{"formula": "bare bixbyite In2O3(111)", "case": "surface In atom (bonded to 5 O, and to Cl of the adsorbate; 0.8 Å below the adsorbate-free surface's top heavy atom; one of 2 alike) beside reacted SiHCl3 (split into Cl2HSi (on O) and Cl (on In)), coverage 0.56 per nm²", "xc": "r²SCAN ΔSCF on r²SCAN+rVV10 geometries", "remark": "its lab check passed, but had no case like this; other products may be lower", "In 3d5/2 binding energy shift relative to the substrate peak [eV]": -0.02, "initial-state part of BE(In 3d5/2) − BE(substrate In 3d5/2) [eV]": -0.14, "relaxation contribution to the In 3d5/2 chemical shift with respect to the substrate peak [eV]": 0.12}
{"formula": "bare InP(110)", "case": "surface In atom (bonded to 3 P, and to C of the adsorbate; level with the adsorbate-free surface's top heavy atom) beside the adsorbed product of the step AlMe3 → AlMe2* + Me*, coverage 0.68 per nm²", "xc": "PBEsol ΔSCF on r²SCAN+rVV10 geometries", "remark": "its lab check passed, but had no case like this; the product may have lower forms", "In 3d5/2 binding energy shift relative to the substrate peak [eV]": -0.27}
{"formula": "α-cristobalite SiO2(101) with 4.9 single silanols per nm²", "case": "In atom (bonded to 3 Br, and to O of the surface) of intact adsorbed InBr3, coverage 0.61 per nm²", "xc": "r²SCAN ΔSCF on r²SCAN+rVV10 geometries", "remark": "not checked against measurements", "ΔBE(In 3d5/2) vs. gas-phase InBr3 (reference In bonded to 3 Br) [eV]": -1.27, "In 3d5/2 XPS shift due to initial-state effects, relative to In with 3 bonded Br neighbors in InBr3 vapor [eV]": -0.68, "In 3d5/2 BE shift due to final-state effects, referenced to In with 3 bonded Br neighbors in InBr3 vapor [eV]": -0.59}
{"formula": "bare InAs(110)", "case": "surface In atom (bonded to 3 As, and to Cl of the adsorbate; 0.3 Å below the adsorbate-free surface's top heavy atom) beside the adsorbed product of the step MoO2Cl2 → MoO2Cl* + Cl*, coverage 0.64 per nm²", "xc": "PBEsol ΔSCF on r²SCAN+rVV10 geometries", "remark": "its lab check passed, but had no case like this; the product may have lower forms", "In 3d5/2 binding energy shift relative to the substrate peak [eV]": 0.16}
{"formula": "hydroxylated α-Al2O3 (0001) facet with bridge-bonded OH at a surface concentration of 15.3/nm²", "case": "In atom (bonded to 6 O, and to O of the surface) of intact adsorbed In(acac)3, adsorbed at an areal density of 0.73/nm²", "xc": "r²SCAN ΔSCF on r²SCAN+rVV10 geometries", "remark": "not checked against measurements", "core-level In 3d5/2 binding-energy shift (relative to In bonded to 6 O in gaseous In(acac)3) [eV]": -0.25, "initial-state part of the In 3d5/2 shift (relative to In bonded to 6 O in gaseous In(acac)3) [eV]": 0.53, "final-state (screening) part of the In 3d5/2 shift (relative to In bonded to 6 O in gaseous In(acac)3) [eV]": -0.78}